ωB97M-V//ωB97X-D3(BJ) gives gaseous W(O)H⁺ (triplet, cation of: hydridooxotungsten) (remark: the singlet is spin-contaminated, so the true gap is probably about twice this) a S–T gap E_singlet − E_triplet (without ZPVE) of 0.35 eV.
B2GP-PLYP-D3(BJ)//ωB97X-D3(BJ) predicts that gaseous Mo(O)H⁺ (triplet, cation of: hydridooxomolybdenum) (remark: the singlet is spin-contaminated, so the true gap may differ much) has a S–T gap E_singlet − E_triplet (without ZPVE) of 0.17 eV.
ωB97M-V//ωB97X-D3(BJ) predicts that gaseous WHF2⁺ (triplet, cation of: difluorohydridotungsten) (remark: the singlet is spin-contaminated, so the true gap is probably about twice this) has a S–T gap E_singlet − E_triplet (without ZPVE) of 0.34 eV.
PBE0-D3(BJ)//ωB97X-D3(BJ) predicts that gaseous BH(AsH3) (name: (arsine)hydridoboron) (remark: a ground state's spin is unsure; a species has a lower, rearranged form; the neutral has a lower form) has a S–T gap E_singlet − E_triplet (without ZPVE) of 0.25 eV.
B2GP-PLYP-D3(BJ)//ωB97X-D3(BJ) predicts that gaseous CF3OO⁺ (triplet, in loosely held pieces, cation of: trifluoromethylperoxyl radical) (remark: the singlet is spin-contaminated, so the true gap is probably about twice this) has a S–T gap E_singlet − E_triplet (without ZPVE) of 0.48 eV.
r2SCAN-D4//ωB97X-D3(BJ) predicts that gaseous VO(NH2) (name: amidooxovanadium) (remark: the singlet is spin-contaminated, so the true gap is probably about twice this) has a S–T gap E_singlet − E_triplet (without ZPVE) of 0.24 eV.
B2GP-PLYP-D3(BJ)//ωB97X-D3(BJ) gives gaseous Nb(NtBu)Br (name: bromo(tert-butylimido)niobium) (remark: the singlet is spin-contaminated, so the true gap is probably about twice this) a S–T gap E_singlet − E_triplet (without ZPVE) of 0.21 eV.
B2GP-PLYP-D3(BJ)//ωB97X-D3(BJ) predicts that gaseous Mo(NtBu)F⁺ (triplet, cation of: (tert-butylimido)fluoromolybdenum) (remark: the singlet is spin-contaminated, so the true gap is probably about twice this; spin-contaminated) has a S–T gap E_singlet − E_triplet (without ZPVE) of 0.08 eV.
B2GP-PLYP-D3(BJ)//ωB97X-D3(BJ) gives gaseous GaMe(hfac)⁻ (triplet, anion of: (hexafluoroacetylacetonato)(methyl)gallium) (remark: the singlet is spin-contaminated, so the true gap is probably about twice this; a ground state's spin is unsure) a S–T gap E_singlet − E_triplet (without ZPVE) of 0.03 eV.
PBE0-D3(BJ)//ωB97X-D3(BJ) predicts that gaseous Te(vinyl)⁺ (triplet, cation of: vinyltellurium) (remark: the singlet is spin-contaminated, so the true gap is probably about twice this) has a S–T gap E_singlet − E_triplet (without ZPVE) of 0.29 eV.
PBE0-D3(BJ)//ωB97X-D3(BJ) gives gaseous Bi(OMe) (name: methoxobismuth) (remark: the singlet is spin-contaminated, so the true gap is probably about twice this) a S–T gap E_singlet − E_triplet (without ZPVE) of 0.29 eV.
r2SCAN-D4//ωB97X-D3(BJ) gives gaseous Mn(CO)3⁻ (triplet, anion of: tricarbonylmanganese) (remark: the singlet is spin-contaminated, so the true gap may differ much; a ground state's spin is unsure) a S–T gap E_singlet − E_triplet (without ZPVE) of 0.25 eV.